Calculated properties

At the rev-vdW-DF2 level, the (201) surface of HfSi (space group Pnma) (outer planes as cut: Si/Si/HfSi/Hf at depths of 0.0/0.3/0.9/1.5 Å, axes: 6.9 × 3.8 × 5.2 Å) (remark: not checked against measurements) shows a work function of 4.74 eV. According to r2SCAN+rVV10, Ir(111) with Pt in a quarter of its top layer (remark: the added element's arrangement is assumed) has a work function of 5.57 eV. At the r2SCAN+rVV10//rev-vdW-DF2 level, the (100) surface of AlCu (space group C2/m) (outer planes as cut: Cu/AlCu/Cu/Al at depths of 0.0/1.1/2.2/2.3 Å, axes: 12.1 × 4.1 × 6.9 Å) (remark: not checked against measurements) shows a work function of 4.44 eV. At the r2SCAN+rVV10 on rescaled PBEsol geometries level, the (311) surface of Mo (space group Im3̄m) (off-cut from (211), not reconstructed) (remark: not checked against measurements) shows a work function of 3.98 eV. In the lab, Mo (Im-3m) shows a work function of 4.37 eV (polycrystal, industrial wire). According to r2SCAN+rVV10//rev-vdW-DF2, the (201) surface of AlPd (space group P2₁3) (outer planes as cut: Al/Al/Pd/Pd at depths of 0.0/0.3/0.5/0.7 Å) (remark: not checked against measurements) has a work function of 4.50 eV. According to optB88-vdW//rev-vdW-DF2, the (011) surface of NiSi (space group Pnma) (outer planes as cut: Si2/Ni2/Ni2/Si2 at depths of 0.0/0.8/1.1/1.9 Å, axes: 5.2 × 3.4 × 5.6 Å) (remark: not checked against measurements) has a work function of 4.88 eV. In the lab, NiSi (Pnma) shows a work function of 4.82 eV. According to r2SCAN+rVV10, pseudomorphic 2 ML Mo/W(110) (remark: the added element's arrangement is assumed) has a work function of 4.63 eV. According to rev-vdW-DF2, the (001) surface of Al₂Cu (space group I4/mcm) (outer planes as cut: Al4/Cu2/Al4/Cu2 at depths of 0.0/1.2/2.4/3.7 Å, axes: 6.0 × 6.0 × 4.9 Å) (remark: not checked against measurements) has a work function of 4.06 eV. According to r2SCAN+rVV10, bare RuO2(110) (remark: the slab's magnetism may be an artefact) has a work function of 5.67 eV. At the r²SCAN level, the (111) surface of AlRh (space group Pm3̄m) (slab thickness 15.5 Å, surface cell 1×1, ions relaxed, plane spacing d = 0.86 Å at the cut, as-cut terminations Al and Rh) shows a work function (on the side cut with Al outermost) of 4.67 eV and a work function (on the side cut with Rh outermost) of 4.62 eV. At the optB88-vdW//rev-vdW-DF2 level, the (211) surface of Mo3Al (space group Pm-3n) (outer planes as cut: Al2Mo2/Mo2/Mo2/Al2Mo2 at depths of 0.0/0.5/1.5/2.0 Å) (remark: not checked against measurements) shows a work function of 4.15 eV. At the RPBE on rescaled PBEsol geometries level, the (331) surface of NiSi₂ (fluorite structure, unreconstructed, terrace ending in a whole Si-Ni-Si layer, vicinal to (111), third lowest-energy edge termination in PBEsol at midway chemical potentials, whose least coordinated atom is Si with 4 neighbours, with 1 more Si atom per period than the crystal and its terraces would have) (remark: not checked against measurements) shows a work function of 4.79 eV. According to r2SCAN+rVV10//rev-vdW-DF2, the (110) surface of Al₃Zr (space group I4/mmm) (outer planes as cut: Al2Zr2/Al4/Al2Zr2/Al4 at depths of 0.0/1.4/2.8/4.3 Å, axes: 4.0 × 4.0 × 17.3 Å) (remark: not checked against measurements) has a work function of 3.96 eV. Experimentally, Al3Zr (phase not stated) has a work function of 3.31 eV (1400 K, approximate). According to r²SCAN, (111) cleavage through a layer of substitutional Hf on Al sites in Al (space group Fm3̄m) (Hf at the cleaved surface after relaxation, Hf areal density 3.63 nm⁻², i.e. 1 per 4 in-plane primitive cells, uncharged cell, interlayer spacing 2.30 Å at the cut) has a work function (of the face with Hf) of 4.14 eV. At the RPBE//rev-vdW-DF2 level, the (210) surface of Al3Sc (space group Pm-3m) (outer planes as cut: Al2/AlSc/Al2/AlSc at depths of 0.0/0.9/1.8/2.7 Å) (remark: not checked against measurements) shows a work function of 4.42 eV. At the rev-vdW-DF2 level, the (101) surface of Ni₂Si (space group Pnma) (outer planes as cut: Si/Ni/Ni/Si at depths of 0.0/0.3/1.1/1.4 Å, axes: 5.0 × 3.7 × 7.0 Å) (remark: not checked against measurements) shows a work function of 4.65 eV. Experiment gives Ni2Si (Pnma) a work function of 4.94 eV.